Simulation summary

When MnRuF7 (P3m1) is calculated with r2SCAN+U, the site magnetic moment (max.) is 4.12 μ_B, the μ_0M is 0.16 T and the energetic preference for ferromagnetism over the lowest-lying alternative ordering is -62 meV per magnetic atom.
We ran r2SCAN on monoclinic B2 N4 O1 Si2 (#5) and found that its volume is 11.9 A^3/atom.
We ran r2SCAN+U on tetragonal Cl6 Mn1 Pd1 Tl2 (#127) and found that its density is 5.27 g/cm3 and its E_hull (compound itself excluded from the hull) is 13 meV/atom.
In experiments on As1 Be1 Na1 (Ni2In type, P63/mmc), the density is 3.16 g/cm³ (directly measured density). We ran r2SCAN+rVV10 on tetragonal As1 Be1 Na1 (#129) and found that its density is 3.48 g/cm3, its E_hull (compound itself excluded from the hull) is 19 meV/atom and its E_coh is 3.20 eV atom⁻¹.
We ran PBE on orthorhombic Ir1 Mn1 Ni1 (#44) and found that its density is 13.55 g/cm3, its E_hull (compound itself excluded from the hull) is 75 meV/atom, its E_coh is 5.47 eV atom⁻¹ and its DOS(E_F) is 1.06 per eV per atom.
We ran r2SCAN+rVV10 on NaTlTe2 (I4/m) and found that its density is 6.46 g/cm3, its E_coh is 2.65 eV atom⁻¹ and its DOS(E_F) is 0.197 per eV per atom.
We ran r2SCAN+rVV10 on monoclinic F3 O1 Os1 (#9) and found that its largest altermagnetic band splitting is 0.38 eV, its mean altermagnetic band splitting is 0.067 eV and its E(lowest non-altermagnetic order) − E(lowest altermagnetic order) is 5.5 meV per magnetic atom.
We ran r2SCAN+D4 on orthorhombic Br2 O1 V1 (#44) and found that its site magnetic moment (max.) is 0.70 μ_B, its μ_0M is 0.00 T and its energetic preference for ferromagnetism over the lowest-lying alternative ordering is -1.7 meV per magnetic atom.